Calculated properties

1. gas-phase reaction Mo(PF3)3 → Mo(PF3)2 + PF3: PBE0-D3(BJ) Mo-P bond length to the leaving ligand in the reactant 2.197 Å, total bond order to the leaving ligand (Wiberg-Mayer analysis) 1.25, inverse compliance constant of the breaking bond 289 N/m, Q_Bader(L), L = leaving ligand, reactant geometry -0.18 e, electronic dissociation energy to frozen fragments 284 kJ/mol
2. gas-phase reaction Mo(CO)5(PMe3) → Mo(CO)5 + PMe3: PBE0-D3(BJ) Mo-P bond length to the leaving ligand in the reactant 2.499 Å, total bond order to the leaving ligand (Wiberg-Mayer analysis) 0.47, inverse compliance constant of the breaking bond 134 N/m, Q_Bader(L), L = leaving ligand, reactant geometry 0.17 e, electronic dissociation energy to frozen fragments 220 kJ/mol
3. the gas-phase reaction MoO2Cl2(PH3) → MoO2Cl2 + PH3: PBE0-D3(BJ) Mo-P bond length to the leaving ligand in the reactant 2.624 Å, total bond order to the leaving ligand (Wiberg-Mayer analysis) 0.45, inverse compliance constant of the breaking bond 66 N/m, Q_Bader(L), L = leaving ligand, reactant geometry 0.24 e, electronic dissociation energy to frozen fragments 101 kJ/mol